Simulation summary

Within DFT-PBEsol, Hf₂ZrTiO₈ (space group P4̄2m) (remark: doubtful: the cell and its end members may not have kept one structure) is found to have an energy relative to the composition-weighted average of HfZrO₄ and HfTiO₄ in their Pban forms of -8.059 meV atom⁻¹.